Ta3Ru3Ga2 (R3m) / PET-MAD-S 1.6 (machine-learned potential) (remark: without LO-TO splitting) / top optical phonon: 217 cm-1
CaRhN (P42/mmc) / SevenNet-l3i5 (machine-learned potential) (remark: without LO-TO splitting) / top optical phonon: 656 cm-1